{"formula": "KZn₂As₂", "sg": "I4/mmm, tetragonal", "xc": "isotropic Eliashberg theory in PBEsol", "superconducting temperature by isotropic Eliashberg theory [K]": 0.0}
{"formula": "Ba₂Zn", "sg": "I4/mmm, tetragonal", "xc": "isotropic Eliashberg theory in PBEsol", "superconducting temperature by isotropic Eliashberg theory [K]": 0.9}
{"formula": "CaAlSiH", "sg": "P4/nmm, tetragonal", "xc": "isotropic Eliashberg theory in PBEsol", "superconducting temperature by isotropic Eliashberg theory [K]": 0.0}
{"formula": "ThRhP", "sg": "I4₁md, tetragonal", "xc": "isotropic Eliashberg theory in PBEsol", "superconducting temperature by isotropic Eliashberg theory [K]": 4.6}
{"formula": "Au₂InPb₃", "sg": "P-4m2, tetragonal", "xc": "isotropic Eliashberg theory in PBEsol", "superconducting temperature by isotropic Eliashberg theory [K]": 1.6}
{"formula": "TiNbC2", "sg": "P63/mmc", "xc": "isotropic Eliashberg theory in PBEsol", "superconducting temperature by isotropic Eliashberg theory [K]": 20.0}
{"formula": "Tc2Al", "sg": "I4/mmm", "xc": "isotropic Eliashberg theory in PBEsol", "superconducting temperature by isotropic Eliashberg theory [K]": 0.0}
{"formula": "ZrBeGe", "sg": "P6₃/mmc, hexagonal", "xc": "isotropic Eliashberg theory in PBEsol", "superconducting temperature by isotropic Eliashberg theory [K]": 0.0}
{"formula": "La6InGa", "sg": "P4/mmm", "xc": "isotropic Eliashberg theory in PBEsol", "superconducting temperature by isotropic Eliashberg theory [K]": 11.1}
{"formula": "SrIrPb3", "sg": "I4mm", "xc": "isotropic Eliashberg theory in PBEsol", "superconducting temperature by isotropic Eliashberg theory [K]": 0.2}
{"formula": "BaRhSb₂", "sg": "Cmcm, orthorhombic", "xc": "isotropic Eliashberg theory in PBEsol", "superconducting temperature by isotropic Eliashberg theory [K]": 0.3}
{"formula": "CaRuSi", "sg": "P4/nmm", "xc": "isotropic Eliashberg theory in PBEsol", "superconducting temperature by isotropic Eliashberg theory [K]": 0.0}
{"formula": "ScRuGe", "sg": "P-62m, hexagonal", "xc": "isotropic Eliashberg theory in PBEsol", "superconducting temperature by isotropic Eliashberg theory [K]": 0.0}
{"formula": "Ni4PtGaAs", "sg": "P4/mmm", "xc": "isotropic Eliashberg theory in PBEsol", "superconducting temperature by isotropic Eliashberg theory [K]": 0.0}
{"formula": "NaBe₂P₂", "sg": "P-3m1, trigonal", "xc": "isotropic Eliashberg theory in PBEsol", "superconducting temperature by isotropic Eliashberg theory [K]": 3.0}
{"formula": "AgAu₅", "sg": "P4/mmm, tetragonal", "xc": "isotropic Eliashberg theory in PBEsol", "superconducting temperature by isotropic Eliashberg theory [K]": 0.0}
{"formula": "LaAl₄", "sg": "I4/mmm, tetragonal", "xc": "isotropic Eliashberg theory in PBEsol", "superconducting temperature by isotropic Eliashberg theory [K]": 0.6}
{"formula": "Li2NbAgB4", "sg": "P-6m2", "xc": "isotropic Eliashberg theory in PBEsol", "superconducting temperature by isotropic Eliashberg theory [K]": 0.0}
{"formula": "CaCu5-type LaCu₅", "xc": "isotropic Eliashberg theory in PBEsol", "superconducting temperature by isotropic Eliashberg theory [K]": 0.4}
{"formula": "Mg₂IrH₃", "sg": "P4/mmm, tetragonal", "xc": "isotropic Eliashberg theory in r2SCAN", "superconducting temperature by isotropic Eliashberg theory [K]": 0.0}
{"formula": "D022 HfGa₃", "sg": "I4/mmm, tetragonal", "xc": "isotropic Eliashberg theory in PBEsol", "superconducting temperature by isotropic Eliashberg theory [K]": 0.0}
{"formula": "Sr₂InGe₂", "sg": "P4/mbm, tetragonal", "xc": "isotropic Eliashberg theory in PBEsol", "superconducting temperature by isotropic Eliashberg theory [K]": 4.2}
{"formula": "Ca₃Zn", "sg": "Cmcm, orthorhombic", "xc": "isotropic Eliashberg theory in PBEsol", "superconducting temperature by isotropic Eliashberg theory [K]": 0.0}
{"formula": "Sc₂MoC₂N", "sg": "P6₃/mmc, hexagonal", "xc": "isotropic Eliashberg theory in PBEsol", "superconducting temperature by isotropic Eliashberg theory [K]": 34.0}